| Formula | Case | Method | Remark | Segregation energy from the fifth atomic layer to the second atomic layer (negative if favourable) [eV] | Segregation energy from the fifth atomic layer to the third atomic layer (negative if favourable) [eV] |
|---|---|---|---|---|---|
| hydrogen-terminated 4H-SiC(112̄0) surface | neutral S atom on C's site, slab area 1.07 nm² per cell | RPBE//r²SCAN+rVV10 | r2SCAN+rVV10 missed its lab check | -0.93 | -0.01 |